DFT results

When the point defect Cl_i in Cd3BeSe4 [P-43m] is calculated with r2SCAN+rVV10 (remark: may include the filling of a band), the binding energy for single-Cl insertion is -0.45 eV.
When interstitial Cl in Hf2TiN3 [I4/mmm] is calculated with r2SCAN (remark: with the framework broken), the binding energy for single-Cl insertion is -5.74 eV.
When the point defect Cl_i in Mg6Zn7 [R-3m] is calculated with r2SCAN, the binding energy for single-Cl insertion is 0.16 eV, the volume change on inserting one Cl atom is 30.8 Å3 and the change in total cell magnetisation on addition of one chlorine atom is 0.00 Bohr magnetons.
When the point defect Cl_i in Mn3Fe2Ge3 [P6_3/mcm] is calculated with r2SCAN, the binding energy for single-Cl insertion is -0.84 eV, the volume change on inserting one Cl atom is 23.3 Å3 and the change in total cell magnetisation on addition of one chlorine atom is 1.98 Bohr magnetons.